Computed values

Q: What does LDA give for the perovskite polymorph of CaTiO3 ((001) film clamped to the lattice of SrRuO3, space group Pmn21) (remark: not checked against measurements)?
A: The strain energy relative to the stress-free cell is 75.3 meV per formula unit, the mean in-plane stress (positive if tensile) is 7.3 GPa and the imposed biaxial strain (positive if tensile) is 2.58 %.

Q: What does r2SCAN-D4//ωB97X-D3(BJ) give for the gas-phase dissociative ionization e⁻ + MoCl(NCMe)2 → Mo(NCMe)2⁺ + Cl + 2 e⁻ (NCMe: acetonitrile) (remark: not checked against measurements)?
A: The thermochemical threshold energy at 0 K is 8.42 eV.

Q: What does PBEsol give for the Al vacancy on Al/Nb-terminated D022 Al3Nb(112) (ideal cut) (remark: the same calculation in r2SCAN missed its lab check on pure metals' adatoms; its lowest form is Nb vacancy plus Nb on Al's site)?
A: The migration barrier (along [11-1]) is 1.65 eV, the activation energy of diffusion, formation plus migration (along [11-1], stoichiometric crystal at 300 °C) is 3.11 eV, the migration barrier counted from the lowest metastable state on its path (along [11-1]) is 1.14 eV, the migration barrier (across [11-1]) is 1.29 eV, the activation energy of diffusion, formation plus migration (across [11-1], stoichiometric crystal at 300 °C) is 2.75 eV and the migration barrier counted from the lowest metastable state on its path (across [11-1]) is 0.77 eV.

Task: estimate the r²SCAN result for an O atom (bonded to 1 In and 2 Ga; 2.97 Å from the defect) at an O vacancy (charge +2; the missing O was bonded to 3 Ga; nearest metals Ga at 2.0 Å, Ga at 2.1 Å, Ga at 2.5 Å, In at 3.0 Å and Ga at 3.3 Å) in amorphous oxide of In and Ga in the atomic ratio 1:5 (remark: such values missed their lab check; a learned potential made the glass; the sign means little, as η is near 1).
Answer: quadrupole coupling C_Q of ¹⁷O 5.30 MHz and field-gradient asymmetry η 0.94